Calculated properties

Calculations on Ca on Ga's site next to Mn on Ga's site in wurtzite GaN (space group P63mc) (charge -1, spin 2, about Cs symmetry, nucleus: Ga with 4 N at 1.91 to 1.97 Å, 3.22 Å from the atom with the most spin, mean of 2 alike) with DD-PBE0 on HSE06 geometries (remark: the sign means little, as η is near 1) yield a nuclear quadrupole coupling constant (NQCC) of gallium-69 of 9.91 MHz.